Calculated properties

[r2SCAN+rVV10] Cd2AsI (P3m1) (remark: doubtful: the gap is so narrow that the bands may be crossed or inverted): computed band gap E_g = 0.13 eV
[DFT-r2SCAN] GdFe4Al8 intermetallic (I4/mmm): N(E) within ~0.4 eV of E_F = 0.488 states/eV per atom, spin polarisation in the vicinity of the Fermi level = -38.70 %, highest spin magnetic moment among all atomic sites = 6.969 μB
[DFT-r2SCAN] WP2 (C2/m), -2.4% uniaxial strain along [001]: N(E) within ~0.2 eV of E_F = 0.311 states/eV per atom, energy relative to the unstrained structure = 8.336 meV per atom, σ_uniaxial (tensile > 0) = -7.107 GPa
[PET-OMAD-S (machine-learned potential)] platinum telluride PtTe2, nanosheet, biaxial in-plane strain ε = +2%: energy relative to the unstrained structure = 6.910 meV per atom, mean in-plane 2D stress (positive = tensile) = 1.214 N/m
[DFT (LDA)] Pt2PdNiSi4 (Pm), at 15 GPa: N(E) within ~0.2 eV of E_F = 0.268 states/eV per atom
[DFT-PBEsol] PtCo5Si3 (Amm2): volume per atom = 11.6 Å^3/atom
[DFT-PBEsol] AuAg3In intermetallic (R3m), (0001) in-plane biaxial strain of -3%: perpendicular strain ε_⊥ along the (0001) normal = 2.843 %
[GFN1-xTB (tight binding)] As2B5P3 (R3m), ε_[0001] = -3%, uniaxial: energy relative to the unstrained structure = 12.87 meV per atom, σ_uniaxial (tensile > 0) = -11.23 GPa